Simulation summary

Task: estimate the SevenNet-l3i5 (machine-learned potential) result for Th4N2Bi2SO (C222) (+1.5% biaxial (100) strain at constant perpendicular cell length).
Answer: energy relative to the unstrained cell 7.062 meV/atom and mean in-plane stress, positive in tension 3.153 GPa